Simulation summary

When SnSiO4 (space group P2) (+1% biaxial strain in the (001) plane) is calculated with PET-MAD-S 1.6+D3(BJ) (machine-learned potential), the energy difference ΔE with respect to the unstrained lattice is 0.462 meV atom⁻¹ and the half-trace of the in-plane stress tensor (compression negative) is 0.490 GPa.
We ran PBEsol on Zn4Ga2O7 (zinc gallium oxide) (space group P63/mmc) (+0.75% uniaxial strain along [11-20]) and found that its energy difference ΔE with respect to the unstrained lattice is 0.228 meV atom⁻¹ and its uniaxial stress (tension positive) is 0.933 GPa.
We ran MACE-MPA-0 (machine-learned potential) on W3MoO12 (tungsten molybdenum oxide) (space group P4) (+0.75% biaxial strain in the (001) plane) and found that its energy difference ΔE with respect to the unstrained lattice is 0.681 meV atom⁻¹ and its half-trace of the in-plane stress tensor (compression negative) is 1.105 GPa.
We ran r2SCAN on a sheet of GeSSe (+2% biaxial strain in its plane) and found that its energy difference ΔE with respect to the unstrained lattice is 8.471 meV atom⁻¹ and its mean in-plane stress (σxx + σyy)/2 (negative in compression) is 2.108 N/m.